Ag3CuRh2O6 [C2/m]
functional: r2SCAN+U
average Bader volume of Ag: 18.5 Å3
average Bader volume of Cu: 8.3 Å3
average Bader volume of Rh: 11.4 Å3
average Bader volume of O: 10.4 Å3

tungsten bronze K2YNb5O15
functional: r2SCAN
average Bader volume of K: 18.6 Å3
average Bader volume of Y: 12.7 Å3
average Bader volume of Nb: 8.9 Å3
average Bader volume of O: 14.2 Å3

Ti2V2Ir [I4/mmm]
functional: r2SCAN
average Bader volume of Ti: 10.4 Å3
average Bader volume of V: 14.8 Å3
average Bader volume of Ir: 22.6 Å3

Ca5SnTe6 [C2/m]
functional: r2SCAN+rVV10
average Bader volume of Ca: 14.8 Å3
average Bader volume of Sn: 25.2 Å3
average Bader volume of Te: 47.7 Å3

Cu2AuSn [Ama2]
functional: r2SCAN
average Bader volume of Cu: 12.9 Å3
average Bader volume of Au: 19.8 Å3
average Bader volume of Sn: 18.5 Å3

Sc5Ir4Al [P4/mmm]
functional: r2SCAN
average Bader volume of Sc: 9.9 Å3
average Bader volume of Ir: 24.6 Å3
average Bader volume of Al: 22.7 Å3

SrAuAl [P63/mmc]
functional: r2SCAN
average Bader volume of Sr: 20.0 Å3
average Bader volume of Au: 40.7 Å3
average Bader volume of Al: 17.5 Å3

Hf4AlGeN2 [P-6m2]
functional: r2SCAN
average Bader volume of Hf: 13.9 Å3
average Bader volume of Al: 22.0 Å3
average Bader volume of Ge: 21.8 Å3
average Bader volume of N: 11.8 Å3